Calculated properties

With DFT (r2SCAN), we obtain for Hg$_{3}$MgS$_{4}$ (space group P$\bar{4}$m2, #115) (remark: doubtful: two programs disagree under PBEsol) a κ$_{l}$,avg (300 K) of 1.131 W/(m K), a κ$_{ph}$(300 K) perpendicular to the c axis of 1.394 W/(m K) and a Tr(κ$_{L}$)/3 at 300 K with zero isotopic mass variance of 1.143 W/(m K).
With PET-MAD-S 1.6 (machine-learned potential), we obtain for Mg$_{3}$O$_{4}$Zn (space group Pmmm, #47) (at 4 gigapascals) a κ$_{l}$,avg (300 K) of 21.98 W/(m K) and a Tr(κ$_{L}$)/3 at 300 K with zero isotopic mass variance of 22.96 W/(m K).
Calculations on Al6As5N (space group P31m) with DFT (r2SCAN) yield a κ$_{l}$,avg (300 K) of 35.16 W/(m K), a κ$_{ph}$(300 K) perpendicular to the c axis of 35.17 W/(m K), a lattice contribution to the c-axis thermal conductivity at 300 K of 35.15 W/(m K) and a Tr(κ$_{L}$)/3 at 300 K with zero isotopic mass variance of 35.17 W/(m K).
Calculations on La2TaVO8 (space group I-4m2) with PET-OMAD-S (machine-learned potential) yield a κ$_{l}$,avg (300 K) of 2.605 W/(m K), a κ$_{ph}$(300 K) perpendicular to the c axis of 2.098 W/(m K), a lattice contribution to the c-axis thermal conductivity at 300 K of 3.618 W/(m K) and a Tr(κ$_{L}$)/3 at 300 K with zero isotopic mass variance of 2.607 W/(m K).
Calculations on silver tantalate (AgTaO$_{3}$) (space group R$\bar{3}$c, #167) with DFT (r2SCAN) (remark: doubtful: two programs disagree under PBEsol) yield a κ$_{l}$,avg (300 K) of 5.173 W/(m K), a κ$_{ph}$(300 K) perpendicular to the c axis of 5.039 W/(m K), a lattice contribution to the c-axis thermal conductivity at 300 K of 5.441 W/(m K) and a Tr(κ$_{L}$)/3 at 300 K with zero isotopic mass variance of 5.180 W/(m K).
In the lab, ThO2 (cubic, Fm-3m) at ambient pressure shows a thermal conductivity of 10 W/(m K) (ceramic, 293 K). Calculations on ThO2 (space group Fm-3m) (at 3 GPa) with PET-MAD-S 1.6 (machine-learned potential) yield a κ$_{l}$,avg (300 K) of 14.80 W/(m K) and a Tr(κ$_{L}$)/3 at 300 K with zero isotopic mass variance of 14.81 W/(m K).
Experimentally, ZrO2 (phase not stated) has a thermal conductivity of 2 W/(m K) (typical value) and a thermal conductivity of 0.0195 W/(cm K), or 1.95 W/(m K) (ceramic, 298 K). Calculations on anatase-type zirconium dioxide with DFT (PBEsol) (remark: doubtful: two programs disagree under PBEsol) yield a κ$_{l}$,avg (300 K) of 13.62 W/(m K), a κ$_{ph}$(300 K) perpendicular to the c axis of 16.50 W/(m K) and a Tr(κ$_{L}$)/3 at 300 K with zero isotopic mass variance of 13.75 W/(m K).
Calculations on GaAl2N3 (space group Imm2) (at 9 GPa) with PET-MAD-S 1.6 (machine-learned potential) yield a κ$_{l}$,avg (300 K) of 134.2 W/(m K) and a Tr(κ$_{L}$)/3 at 300 K with zero isotopic mass variance of 142.4 W/(m K).
With PET-OMAD-S (machine-learned potential), we obtain for Mg$_{2}$N$_{2}$Zn (space group I4/mmm, #139) (+2% uniaxial deformation along [100]) a κ$_{l}$,avg (300 K) of 11.54 W/(m K), a κ$_{ph}$(300 K) perpendicular to the c axis of 10.75 W/(m K), a lattice contribution to the c-axis thermal conductivity at 300 K of 13.13 W/(m K) and a Tr(κ$_{L}$)/3 at 300 K with zero isotopic mass variance of 12.20 W/(m K).
With PET-OMAD-S+D3(BJ) (machine-learned potential), we obtain for Al2B3N5 (space group Imm2) (-2% biaxial strain in the (001) plane) a κ$_{l}$,avg (300 K) of 130.5 W/(m K) and a Tr(κ$_{L}$)/3 at 300 K with zero isotopic mass variance of 135.6 W/(m K).
Calculations on MgTe$_{2}$Zn (space group P$\bar{4}$m2, #115) with DFT (r2SCAN) yield a κ$_{l}$,avg (300 K) of 12.60 W/(m K), a κ$_{ph}$(300 K) perpendicular to the c axis of 13.12 W/(m K), a lattice contribution to the c-axis thermal conductivity at 300 K of 11.57 W/(m K) and a Tr(κ$_{L}$)/3 at 300 K with zero isotopic mass variance of 13.12 W/(m K).
Calculations on Mg$_{5}$O$_{6}$Zn (space group P$\bar{3}$m1, #164) (+0.75% (0001) biaxial strain) with PET-OMat-S (machine-learned potential) yield a κ$_{l}$,avg (300 K) of 10.07 W/(m K), a κ$_{ph}$(300 K) perpendicular to the c axis of 11.76 W/(m K), a lattice contribution to the c-axis thermal conductivity at 300 K of 6.687 W/(m K) and a Tr(κ$_{L}$)/3 at 300 K with zero isotopic mass variance of 10.43 W/(m K).
Calculations on AlCOSc (space group P6$_{3}$mc, #186) (+1.6% uniaxial deformation along [1$\bar{1}$00]) with PET-MAD-S 1.6 (machine-learned potential) yield a κ$_{l}$,avg (300 K) of 21.76 W/(m K), a κ$_{ph}$(300 K) perpendicular to the c axis of 22.91 W/(m K), a lattice contribution to the c-axis thermal conductivity at 300 K of 19.46 W/(m K) and a Tr(κ$_{L}$)/3 at 300 K with zero isotopic mass variance of 21.78 W/(m K).
In the lab, GaP0.5As0.5 (alloy, F-43m) shows a thermal conductivity of 0.14 W/(cm K) (polycrystal, 273 K, Te-, Se- or Si-doped, n = 2-4e18 cm-3). Calculations on AsGa$_{2}$P (space group P$\bar{4}$m2, #115) (superlattice period 4 + 4) with PET-OMat-S (machine-learned potential) yield a κ$_{l}$,avg (300 K) of 24.06 W/(m K), a κ$_{ph}$(300 K) perpendicular to the c axis of 27.20 W/(m K), a lattice contribution to the c-axis thermal conductivity at 300 K of 17.77 W/(m K) and a Tr(κ$_{L}$)/3 at 300 K with zero isotopic mass variance of 24.63 W/(m K).
Calculations on SSeZn$_{2}$ (space group P3m1, #156) with PET-MAD-S 1.6+D3(BJ) (machine-learned potential) yield a κ$_{l}$,avg (300 K) of 19.32 W/(m K), a κ$_{ph}$(300 K) perpendicular to the c axis of 20.67 W/(m K), a lattice contribution to the c-axis thermal conductivity at 300 K of 16.61 W/(m K) and a Tr(κ$_{L}$)/3 at 300 K with zero isotopic mass variance of 20.28 W/(m K).
With PET-MAD-S 1.6 (machine-learned potential), we obtain for InN$_{3}$Sc$_{2}$ (space group Immm, #71) (+1.6% (010) biaxial strain) a κ$_{l}$,avg (300 K) of 12.14 W/(m K) and a Tr(κ$_{L}$)/3 at 300 K with zero isotopic mass variance of 12.15 W/(m K).